DFT results

## reaction HfCl4(CO)(g) + e⁻ → HfCl4⁻(g) + CO(g)
B2GP-PLYP-D3(BJ)//ωB97X-D3(BJ) results
remark: not checked against measurements
reaction threshold energy from thermochemistry at 0 K: -0.78 eV

## amorphous GaF3, reaction Ga(acac)2* + F* + Hacac(g) → Ga(acac)3* + HF(g) at a top Ga atom (originally bonded to 5 F), 1.39 nm² cell
RPBE//r²SCAN+rVV10 results
remark: not checked against measurements; a state may be metastable; crowded by its periodic images; one site of one small amorphous model
ligand uptake energy (negative = exothermic): 1.27 eV

## Ti-doped Σ3 (111)[1-10] coherent twin grain boundary of fcc Cu, solute in place of Cu, solute density per area 3.01 nm⁻²
r²SCAN + Landauer transport results
remark: this method missed its lab check on pure metals' clean boundaries; the solute hardly binds there; the solute's site lies off the boundary plane; may not be converged
solute-induced increase in specific grain boundary resistance: 0.496 fΩ m²
area-normalized resistance: 0.521 fΩ m²
mean electron reflectivity: 36.8 %
Landauer–Büttiker conductance per unit area: 0.7056 ×10¹⁵ S/m²

## a-InGaZnO (In:Ga:Zn = 5:1:6), O atom (neighbours Zn at 2.03 Å (which has 4 O), In at 2.10 Å (5 O), In at 2.11 Å (6 O), In at 2.17 Å (6 O); 3.94 Å from the defect) at an O vacancy holding one H (charge -1; as H on metal; the missing O was bonded to 1 In and 3 Zn; nearest metals Zn at 1.6 Å, Zn at 1.8 Å, In at 2.0 Å, Zn at 2.2 Å and Zn at 3.1 Å)
r²SCAN ΔSCF results
remark: not checked against measurements; a learned potential made the glass; it may ionize in a larger cell; metals trap two of the electrons, and in HSE06 such forms are almost never as stable as charge +1; without the cell's charged background, about 0.2 eV higher per unit of positive charge
core-electron binding energy shift ΔCEBE of O 1s from the O mean in the defect-free film: -0.12 eV

## fluorine at the coincidence-lattice interface of molybdenum (110) with the oxygen-terminated (0001) face of α-quartz SiO2, 1.19 nm² of interface per solute atom, surface cell ratio 17:6, relative rotation 4.7°, residual SiO2 strain -0.9% / -4.3%
r2SCAN meta-GGA results
remark: not checked against measurements; an idealized interface, with no sites tried inside the SiO2; the partner has distorted
segregation energy at the most stable site, relative to a substitutional site in bulk Mo (negative = favorable segregation): -4.66 eV

## Si(111) with every top Si atom bearing a single H, etch step (*Si)SiH2Cl → *SiH + SiHCl(g) (SiHCl leaving), surface unit cell of 1.15 nm²
r²SCAN+rVV10 results
remark: the saddle covers only part of the step
silicon-hydrogen distance in the transition-state geometry, for the bond that forms: 1.72 Å
interatomic Si-H distance in the activated complex (bond cleaved by the reaction): 1.68 Å
Si···Si separation in the transition state, a bond that is broken: 2.39 Å
lower bound on the magnitude of the transition-state imaginary frequency: 182 cm⁻¹

## isolated B⁰–Re⁰ atom pair, collision: head-on, energy: CM frame, electronic state: lowest found
scalar-relativistic MP2 results
remark: not checked against measurements
minimum approach distance at an energy of 1000 eV: 0.4167 Å
minimum approach distance at an energy of 3000 eV: 0.2723 Å

## F2 adsorbed on Si0.5Ge0.5(100)-(2×1), with one Cl on each dimer atom, coverage 0.82 per nm², intact
r²SCAN+rVV10 results
remark: not checked against measurements; one random arrangement of the alloy; at best metastable, as a reacted form is lower in r2SCAN+rVV10
adsorption energy E_ads (negative = exothermic): -0.15 eV